{"formula": "Zr4TiCu", "sg": "P4/mmm", "xc": "r²SCAN", "mean atoms-in-molecules (AIM) charge on Zr [e]": 0.33, "mean atoms-in-molecules (AIM) charge on Ti [e]": -0.08, "mean atoms-in-molecules (AIM) charge on Cu [e]": -1.26}
{"formula": "Cr4O2SeS", "sg": "Pm", "xc": "r²SCAN", "S 3p orbital occupancy per atom": 4.9, "sulfur 3p band centre (filled states only, valence band top at zero) [eV]": -4.40}
{"formula": "C6H4N2S4", "sg": "P2_1/c", "xc": "HSE06", "theoretical smallest valence-to-conduction band separation at the same k-point [eV]": 2.87, "theoretical band gap with SOC [eV]": 2.84}
{"formula": "Ca2CrHfO6", "sg": "P2_1/c", "xc": "r2SCAN+U", "elastic stiffness constant C11 [GPa]": 297, "elastic stiffness constant C12 [GPa]": 139, "elastic stiffness constant C13 [GPa]": 104, "elastic stiffness constant C22 [GPa]": 316, "elastic stiffness constant C23 [GPa]": 99.3, "elastic stiffness constant C33 [GPa]": 351}
{"formula": "Ba2AgSn6", "sg": "P-3m1", "xc": "r²SCAN", "Fermi-level DOS projected onto Ba 5d orbitals (per eV per Ba atom)": 0.30, "Fermi-level DOS projected onto Ag 4d orbitals (per eV per Ag atom)": 0.058, "Fermi-level DOS projected onto Sn 5s orbitals (per eV per Sn atom)": 0.057, "Fermi-level DOS projected onto Sn 5p orbitals (per eV per Sn atom)": 0.40}
{"formula": "Mg2HfPd3", "sg": "Cmmm", "xc": "r²SCAN", "ħω_p [eV]": 5.04, "Fermi velocity vF (rms) [×10⁵ m/s]": 6.10, "ρ0λ product [×10⁻¹⁶ Ω m²]": 12.4, "lowest plasma frequency ωp [eV]": 4.80, "plasma frequency along the direction where it is highest [eV]": 5.27, "electrical resistivity times electron mean free path (ρ·λ) for transport along the best axis [×10⁻¹⁶ Ω m²]": 11.6}
{"formula": "ScHf5", "sg": "P-62m", "xc": "r²SCAN", "rigidity modulus [GPa]": 61.2, "Young's modulus E [GPa]": 153, "Poisson ratio": 0.25, "D_calc [g/cm³]": 11.5, "bulk modulus [GPa]": 100, "Ranganathan–Ostoja-Starzewski anisotropy index": 0.00}
{"formula": "CaMg2Au4Zn", "sg": "R-3m", "xc": "r²SCAN", "total DOS at the Fermi energy calculated with SOC [per eV per atom]": 0.29}
{"formula": "Ba2ScInS5", "sg": "Cmc2_1", "xc": "r2SCAN+rVV10", "S 3p orbital occupancy per atom": 5.0, "sulfur 3p band centre (filled states only, valence band top at zero) [eV]": -1.60}
{"formula": "MgRhAl5", "sg": "P4/mmm", "xc": "r²SCAN", "mean interband ε″ (800–2500 nm)": 44}
{"formula": "Li2ZnHfO4", "sg": "I-4m2", "xc": "r²SCAN", "enthalpy of formation [eV atom⁻¹]": -2.62}
{"formula": "Ba4MnSb3O12", "sg": "Im-3m", "case": "121Sb nuclear gamma resonance (NGR) spectrum", "xc": "r²SCAN", "Sb quadrupole coupling constant [mm/s]": 8.06, "Vzz at the Sb nucleus [×10²¹ V/m²]": -18.4, "asymmetry parameter of the electric field gradient at Sb": 0.00}
{"formula": "C14H10Cu2N6O", "sg": "Pc", "xc": "r2SCAN+rVV10", "effective electron mass at 2° to the c direction [m_e]": 3.0, "electron mass in a direction 2° away from the perpendicular to the b–c plane [m_e]": 20, "electron effective mass along the b axis [m_e]": 21}
{"formula": "C18H24N2O4Pd", "sg": "P-1", "xc": "r2SCAN+SOC", "valence-band spin splitting [meV]": 0.00, "linear spin-splitting coefficient for holes [eV Å]": 0.00, "spin-splitting energy ΔE (CB) [meV]": 0.00, "SOC-induced spin-splitting parameter α (conduction band) [eV Å]": 0.00}
{"formula": "PdAg8", "sg": "I4/mmm", "xc": "r²SCAN", "Re(ε) at 633 nm": -12, "imaginary part of the relative permittivity at 633 nm": 5.1}
{"formula": "Hg3HfSe2Cl6", "sg": "P21/c", "xc": "r2SCAN+rVV10 shifted to the HSE06 gap", "direct absorption onset at α = 1 μm⁻¹ [eV]": 4.17, "theoretical optical absorption onset relative to Eg [eV]": 0.18, "direct absorption onset at α = 10 μm⁻¹ [eV]": 4.37, "direct absorption coefficient at 589 nm [per μm]": 0.00, "ideal PCE at 0.5 μm absorber thickness (direct transitions only) [%]": 0.0}